Formula	Space group	Functional	Result	measured
disodium selenide	P6_3/mmc	PBEsol	density 3.075 g/cm³; mean distance to the nearest neighbour 2.946 Å; lattice constant a 4.839 Å; lattice constant c 6.655 Å; mean distance from the Na site to its first shell of neighbours 3.099 Å	Na2Se (Fm-3m): density 2.625 g/cm³ (283 K)
Ru7Al	Fm-3m	PBEsol	density 11.34 g/cm³; mean distance to the nearest neighbour 2.669 Å; lattice constant a 7.548 Å; mean distance from the Ru site to its 12 nearest neighbours 2.669 Å	-
Ga2B4N3P3	P3m1	r2SCAN	density 3.930 g/cm³; mean distance to the nearest neighbour 1.784 Å; lattice constant a 2.907 Å; lattice constant c 18.34 Å; mean distance from the B site to its first shell of neighbours 1.743 Å	-
AlGaB4	Fmm2	r2SCAN	density 4.327 g/cm³; mean distance to the nearest neighbour 1.966 Å; lattice constant a 6.060 Å; lattice constant b 10.48 Å; lattice constant c 13.53 Å	-
CuAu2In2	P-3m1	r2SCAN	density 11.55 g/cm³; mean distance to the nearest neighbour 2.767 Å; lattice constant a 4.502 Å; lattice constant c 5.626 Å; mean distance from the Cu site to its 6 nearest neighbours 2.751 Å	-
BaSe	P63/mmc	HSE06	density 4.986 g/cm³; mean distance to the nearest neighbour 3.307 Å; lattice constant a 4.552 Å; lattice constant c 8.028 Å; mean distance from the Se site to its 6 nearest neighbours 3.307 Å	BaSe (B1, Fm-3m): density 5.02 g/cm³
Hg3STe2	Imm2	r2SCAN	density 7.641 g/cm³; lattice constant a 4.515 Å; lattice constant c 6.311 Å; mean distance from the Hg site to its 4 nearest neighbours 2.761 Å	-
Cr2Ga2Se5	P-3m1	rVV10	density 5.024 g/cm³; mean distance to the nearest neighbour 2.535 Å; lattice constant a 3.906 Å; lattice constant c 15.97 Å; mean distance from the Cr site to its 6 nearest neighbours 2.670 Å	-